YNiO3 (R-3c); PBEsol+DMFT; largest lasting moment of a d shell in the paramagnet 0.579 μB; largest instantaneous moment of a d shell 1.348 μB; mass enhancement of the quasiparticles 2.623
RuW₂Ta (F4̄3m); PBEsol+DMFT; largest lasting moment of a d shell in the paramagnet 0.130 μB; largest instantaneous moment of a d shell 1.539 μB; mass enhancement of the quasiparticles 1.061
MoTiSi (Ima2); PBEsol+DMFT; largest lasting moment of a d shell in the paramagnet 0.115 μB; largest instantaneous moment of a d shell 1.764 μB; mass enhancement of the quasiparticles 1.139
Ru4NiPd3P4 (P-43m); PBEsol+DMFT; largest lasting moment of a d shell in the paramagnet 0.081 μB; largest instantaneous moment of a d shell 1.496 μB; mass enhancement of the quasiparticles 1.164